* Mo2TiC3 (I4/mmm): DFT (PBEsol) (remark: without LO-TO splitting) highest optical phonon frequency at Γ 683 cm^-1